DFT results

We ran revPBE+D3 on the cubic caesium iodide (110) surface (13.2 Å thick layer) (remark: doubtful: it includes the strain energy of another functional's geometry) and found that its surface energy per unit area is 0.25 J m⁻².